First-principles data

monoclinic InZnSiN<sub>3</sub> (space group Cc, no. 9) by GW (G₀W₀@PBE) -> calculated band gap 2.7 eV
monoclinic Co<sub>5</sub>Ni (space group P2/m, no. 10), (001) in-plane biaxial strain of +0.75% by DFT-PBEsol -> calculated band gap 0.0 eV